compound  case  theory  remark  transition level above valence band of Si0.25Ge0.75 (-1/-2) [eV]
Si-site vacancy close to the SiO2/Si0.25Ge0.75(001) interface with relaxed Si0.25Ge0.75  at a depth of 0.2 Å in amorphous SiO2 from interface 1, with 2 O and 2 Si nearest neighbors  HISS  one site in one model; a metastable level in HSE06; the defect moves or rebonds away from this site; includes a wider rearrangement of the stack; not converged with the cell's size; the same calculation in HSE06 missed its lab check  0.88